RuNi3Al4 (P4/mmm)
functional: PBEsol
volume per atom: 12.1 Å³ per atom

Co4Pt5Zn (P4/mmm)
functional: rMS-RPBEl
calculated VBM–CBM gap: 0.00 eV